DFT results

According to r2SCAN molecular dynamics, the recoil ejection of S from the surface of S-substituted monoclinic HfO2(-111) (0.8 S/nm² on O sites, starting from the bare surface) (T = 0 K, cell area A = 1.31 nm², E_recoil = 8.819 eV, outward and ⊥ surface, outermost S bound to 3 substrate Hf atoms, single trajectory) has a maximum force opposing ejection of the S atom of 4.22 eV/Å, an upward displacement of the S atom at maximum force of 1.07 Å, a polar emission angle as the S comes clear of the surface of 12 degrees, an E_kin,∥(S) on clearing the surface of 0.03 eV, a total kinetic energy of the slab atoms at the moment the S comes clear of 0.21 eV and a displacement of the most displaced slab atom as the sulfur atom clears the surface of 0.17 Å.